Computed values

## H2O adsorbed on an α-cristobalite SiO2(101) slab carrying 4.9 F per nm², non-dissociative adsorption, θ = 0.61 nm⁻²
CCSD(T)-corrected RPA+rSE//r2SCAN+rVV10 results
remark: not checked against measurements
E_ads (negative for stable adsorption): -0.28 eV